- zinc monoselenide, substitutional Al impurity at the Zn site, in the q = +1 charge state: r²SCAN Bader charge of Se (mean over 4 atoms 2.4 Å from the defect's centre) -1.06 e, Bader charge of Zn (mean over 11 atoms 4.0 Å from the defect's centre) 0.80 e